Simulation summary

| compound | symmetry | method | principal EFG component Vzz at the Ta site [×10²¹ V/m²] | electric field gradient asymmetry η at the tantalum nucleus | magnitude of CQ(Ta) [MHz] | highest Ta NQR frequency [MHz] | principal EFG component Vzz at the Nb site [×10²¹ V/m²] | electric field gradient asymmetry η at the niobium nucleus |
|---|---|---|---|---|---|---|---|---|
| Ta4Nb4Ru | I4/mmm, tetragonal | r2SCAN | 6.63 | 0.52 | 508 | 106 | 2.04 | 0.10 |